HSE predicts that Y on the Si site (Y_Si) in quartz (SiO2) [P3_221, #154] (spin state with total moment 1 μB for defect charge 0 and 0 μB for defect charge -1) (remark: it has rearranged away from the named sites; such energies were too low in their lab check) has a vertical emission energy if radiative (electron capture at charge 0) of 3.57 eV, a vertical photoionization energy (electron release from charge -1) of 7.19 eV, a vertical emission energy if radiative (hole capture at charge -1) of 0.63 eV and a vertical photoionization energy (hole release from charge 0) of 4.25 eV.
r²SCAN predicts that Au on the Ga site (Au_Ga) in InGaZnO4 [P2/m, #10] (no cation disorder, net spin moment per supercell 1 μB in charge state +1 and 0 μB in charge state 0) (remark: such barriers missed their lab check, and real ones can be far lower) has a classical capture barrier from the configuration-coordinate curves (electron capture at charge +1) of 0.36 eV and a classical capture barrier from the configuration-coordinate curves (hole capture at charge 0) of 0.14 eV.
r²SCAN predicts that Ti at the (11-24)[1-100] symmetric tilt grain boundary in hcp Ru (substituting for Ru, 1.55 solute atoms per nm²) has a shortest Ti-Ru distance of 2.73 Å, a Bader charge of the Ti solute of 1.45 e and an expansion normal to the boundary, relative to the clean one of 0.03 Å.
DD-r2SCAN predicts that an interstitial N atom paired with an interstitial H atom (N_i–H_i) in monoclinic HfO2 (total magnetic moment 0 μB for q = +2 and 1 μB for q = +1, metastable configuration at q = +1) (remark: one charge is never the lowest (negative U); the host also self-traps holes; such values missed their lab check) has a vertical emission energy if radiative (hole capture at charge +1) of 4.32 eV.
B3LYP-D4/C-PCM with no outer waters gives aqueous [Ni(C7H4O3)(H2O)4] (octahedral, triplet, ligand bound by 1 carboxyl O and 1 phenolic O; ligand, in any protonation state: salicylate) a O-H bond length of the most positive H of 0.971 Å, a zero-point energy of 511.0 kJ/mol and a coordination number of Ni of 6.
HSE predicts that a Si interstitial paired with substitutional Sb (Si_i–Sb_Si) in c-Si (charge 0, spin 1/2, about Cs symmetry, nucleus: Si with 4 Si at 2.30 to 2.36 Å, 3.69 Å from the atom with the most spin, mean of 2 alike) has a net spin on the atom (in its Voronoi cell) of 0.020 electrons, a net s spin on the atom (in its PAW sphere) of 0.004 electrons, a net p spin on the atom (in its PAW sphere) of 0.006 electrons and a net d spin on the atom (in its PAW sphere) of 0.001 electrons.
harmonic transition-state theory on rev-vdW-DF2 gives the H-transfer step from adsorbed CH3CCH to the Mo(111) surface, CH3CCH* → CH3CC* + H* (remark: this method missed its lab check on barriers) a log10 of the forward rate constant in s⁻¹ (200 °C) of 8.6, a log10 of the forward rate constant in s⁻¹ (300 °C) of 9.5, a log10 of the forward rate constant in s⁻¹ (400 °C) of 10.1, a log10 of the backward rate constant in s⁻¹ (300 °C, per site at unit coverages) of 5.3 and a log10 of the reaction probability per collision from the gas (300 °C) of 0.0.